Simulation summary

## Be2SnSiSb4 (123) (#82)
r2SCAN results
remark: may be polar
surface energy: 0.78 J/m2

## rhombohedral YOF (R-3m)
r2SCAN results
electronic permittivity by r2SCAN: 3.24

## strontium rhodium hafnium oxide (Sr2RhHfO6) (#14), (11-2) surface
r2SCAN results
work function: 5.21 eV

## magnesium cadmium zinc selenide (Mg2CdZn2Se5) (#44)
HSE06 results
calculated least direct gap: 2.42 eV

## CuPt-ordered GaAlAs2
r2SCAN results
lattice thermal conductivity in r2SCAN at 300 K in the best direction: 46.25 W/(m K)

## calcium titanium nitride (CaTi4N6) (#63)
HSE06 results
highest vibration at Γ, without the longitudinal shift, in HSE06: 942 cm⁻¹
strength of the strongest infrared line in HSE06: 9385 km/mol per formula unit
strength per volume of all the infrared lines in HSE06: 286.65 km/mol per Å³
share of the strongest infrared line in the strength of all, in HSE06: 28 %
frequency of the strongest infrared line in HSE06: 271 cm⁻¹

## chalcopyrite BeGeAs2
r2SCAN results
density: 4.86 g/cm³
energy above competing phases: -66 meV/atom
cohesive energy: 3.60 eV/atom

## hexagonal YGaO3 (#185)
r2SCAN results
lattice thermal conductivity along a at 300 K by the Boltzmann equation in r2SCAN: 9.46 W/(m K)
lattice thermal conductivity along b at 300 K by the Boltzmann equation in r2SCAN: 9.46 W/(m K)
lattice thermal conductivity along c at 300 K by the Boltzmann equation in r2SCAN: 14.67 W/(m K)
free path beyond which half of the heat is carried at 300 K by the Boltzmann equation in r2SCAN: 103.1 nm
mean lattice thermal conductivity with one isotope of each element at 300 K by the Boltzmann equation in r2SCAN: 11.32 W/(m K)
share of the heat-carrying phonons' scattering that is by four-phonon collisions at 300 K by the Boltzmann equation in r2SCAN: 4.0 %

## Ge2Te3 (10-13) (#162)
r2SCAN results
work function: 4.90 eV

## TaBe (Cmcm)
r2SCAN results
shear modulus: 101 GPa
Young's modulus: 259 GPa

## cadmium orthogermanate (#62)
HSE06 results
calculated band gap: 3.11 eV
measured: Cd2GeO4 (amorphous): optical gap = 3.4 eV

## PdSO4 (P42/m)
r2SCAN results
bulk modulus: 34 GPa